DFT results

vacuum-separated HfO₂ (001) slab containing 3 cation planes and constructed from the non-centrosymmetric orthorhombic structure (space group Pca2_1), polar axis c, with 1 × (OH⁻ added on the positive face and H⁺ added on the negative face) per 26 Å² cell
functional: one-shot HSE06 on r2SCAN+rVV10 orbitals and geometries
remark: this method missed its lab check; sensitive to the arrangement of H; the k-mesh can miss a band edge
bulk-referenced ionization potential of the positively polarized surface: 7.75 eV
ionisation energy from the bulk band edge (polarisation's negative face): 7.99 eV

free-standing (100) slab of antipolar orthorhombic (Pbca) Hf₀.₅Zr₀.₅O₂ with 6 cation layers, indexed on a 10.0 × 5.2 × 5.1 Å cell, Hf and Zr in alternate planes, at +3% biaxial strain, bare
functional: one-shot HSE06 on r2SCAN+rVV10 orbitals and geometries
remark: this method missed its lab check; the k-mesh can miss a band edge
ionisation energy I from bulk Ev (mean of top and bottom faces): 8.70 eV

a free-standing (110) film of 8 cation layers cut from monoclinic (P21/c) ZrO2, with 1 × (O replaced by NH) on each face per 39 Å² cell
functional: r2SCAN+rVV10
remark: not checked against measurements; sensitive to the arrangement of H; the k-mesh can miss a band edge
mean IE of the two faces: 5.45 eV
Eea averaged over the two sides: 1.55 eV
computed band gap (counting any surface states): 3.90 eV